Simulation summary

YCu₄Ga in Cmmm, #65 / LDA (VWN) / computed E_g 0.00 eV
W2MoGeC4 in P3m1, -1% biaxial strain in the (11-20) plane / r2SCAN (remark: without LO-TO splitting) / highest-frequency Γ mode without LO–TO splitting 736 cm⁻¹
PbCdSn₂Se₄ in P2/m, #10, (001) in-plane biaxial strain of +1.6% / PET-OMAD-S (machine-learned potential) / atomic volume 26.1 Å³ per atom
NbPd in Pmma, on the lattice of VPd / rev-vdW-DF2 / density of states N(E) averaged over approximately E_F ± 0.2 eV 0.785 states/eV per atom / ⟨v_F⟩ 4.422 10⁵ m/s
SrAlO₃ in Pm3̄m, #221 / PBEsol+SOC / density of states N(E) averaged over approximately E_F ± 0.4 eV 0.728 states/eV per atom
TaWTiRu in F4̄3m, #216 / AM05 / atomic volume 15.3 Å³ per atom
Cu2NiCo in P4/mmm / r2SCAN / density 9.032 g/cm^3 / mean NN distance 2.451 Å / mean separation ⟨d⟩ between nickel and its 12 closest neighbors 2.518 Å / mean separation ⟨d⟩ between copper and its 12 closest neighbors 2.518 Å
Si5C3Ge2 in I-4m2, +0.8% biaxial strain in the (001) plane / PET-OMAD-S (machine-learned potential) / lowest zone-center optical phonon frequency (negative if imaginary) 44.26 cm⁻¹
YZrAs in P4/nmm / PET-MAD-S 1.6 (machine-learned potential) (remark: without LO-TO splitting) / highest-frequency Γ mode without LO–TO splitting 259 cm⁻¹
Mo₂AlC in R3̄m, #166 / r2SCAN / density of states N(E) averaged over approximately E_F ± 0.2 eV 1.042 states/eV per atom / ⟨v_F⟩ 3.092 10⁵ m/s
ZrS3 in P21/m / GFN1-xTB (tight binding) (remark: doubtful: it relaxed to a cell whose proportions differ from the given one's by over 8%) / lowest zone-center optical phonon frequency (negative if imaginary) 78.59 cm⁻¹
Rb2CaCl2I2 in I4/mmm, at 1.5 GPa / PBEsol / atomic volume 34.4 Å³ per atom